DFT results

CdMgSTe (R3m, No. 160), -1% biaxial strain in the (0001) plane | HSE06 | calculated band gap 1.52 eV